First-principles data

According to rev-vdW-DF2, InO3P (R3m, No. 160) (remark: without LO-TO splitting) has an ω_max(Γ) of 983 1/cm.